First-principles data

At the HSE12s level, the manganese rhodium boride Mn$_{2}$RhB$_{2}$ [Cmmm, #65] (sheared by +1.5% between the [010] and [001] axes) (remark: doubtful) shows an energy relative to the unstrained cell of 0.958 meV/atom and a shear stress of 1.827 GPa.